In<sub>2</sub>Ga<sub>5</sub>P<sub>3</sub>As<sub>4</sub> [R3m, rhombohedral] | HSE06 | computed band-gap energy: 1.0 eV